We ran r2SCAN+U on VSbO5 [Cc] and found that its net magnetization is 0.00 Bohr magnetons per atom. We ran r2SCAN meta-GGA on Cs3Ta2As4O12Cl [R-3m] and found that its net magnetization is 0.00 Bohr magnetons per atom. We ran r2SCAN meta-GGA on LaCeTiO5 [P21/m] (remark: the magnetic order is undecided) and found that its net magnetization is 0.12 Bohr magnetons per atom. We ran r2SCAN meta-GGA on SrLa3Al2Ir2O12 [R-3] and found that its net magnetization is 0.05 Bohr magnetons per atom. We ran r2SCAN meta-GGA on L21 Co2CrAl and found that its net magnetization is 0.75 Bohr magnetons per atom. When it is measured, the saturation moment per atom is 0.325 μB (approximate value, sample possibly site-disordered). We ran r2SCAN meta-GGA on Tb2MgNi9Zn3B3 [R-3m] (remark: 4f moments left out) and found that its net magnetization is 0.00 Bohr magnetons per atom. When Li8InO6 [R-3] is calculated with r2SCAN meta-GGA, the net magnetization is 0.07 Bohr magnetons per atom. We ran r2SCAN meta-GGA on Ca2MgPd13Si2 [P4mm] and found that its net magnetization is 0.00 Bohr magnetons per atom. We ran r2SCAN+U on NaNi2O4 [P21/m] (remark: the magnetic order is undecided) and found that its net magnetization is 0.14 Bohr magnetons per atom. We ran r2SCAN meta-GGA on HfZrGeO6 [P321] and found that its net magnetization is 0.00 Bohr magnetons per atom. When GdAg8CuHg14Ga8S32 [P1] is calculated with r2SCAN meta-GGA (remark: the magnetic order is undecided), the net magnetization is 0.11 Bohr magnetons per atom. We ran r2SCAN+D4 on 2H-MoS2 [P63/mmc] and found that its net magnetization is 0.00 Bohr magnetons per atom. We ran r2SCAN+rVV10 on NiNb3F18 [R32] (remark: the magnetic order is undecided) and found that its net magnetization is 0.14 Bohr magnetons per atom. When Hg2Br3F [C2/m] is calculated with r2SCAN+rVV10, the net magnetization is 0.00 Bohr magnetons per atom. We ran r2SCAN+rVV10 on Sr3Hg9TeS11 [P1] and found that its net magnetization is 0.00 Bohr magnetons per atom. When SnGeAsTe [P4/mmm] is calculated with r2SCAN+rVV10, the net magnetization is 0.00 Bohr magnetons per atom.